| Formula | Symmetry | Method | Volume per atom [A^3/atom] |
|---|---|---|---|
| ordered CdS$_{0.4}$Se$_{0.2}$Te$_{0.4}$ | R3m, #160 | Stillinger-Weber (force field) | 29 |
| Sr$_2$CaGa$_3$Ge$_3$H$_3$ | R3, #146 | PET-OMat-S+D3(BJ) (machine-learned potential) | 18 |